Simulation summary

PBEsol gives diffusion of the interstitial O along the (103)[010] symmetric tilt grain boundary in C11b MoSi2 (remark: not checked against measurements) a segregation energy from the same defect in bulk MoSi2 (negative if bound) of -1.09 eV.